With r²SCAN, we obtain for the point defect Au$_{Cu}$ (site 1 of 3) in rhombohedral Mg$_{2}$YCu$_{9}$ (R-3m, rhombohedral) (3.7% Au-doped) a DOS near E$_{F}$ (about ±0.4 eV) of 0.410 states/eV per atom.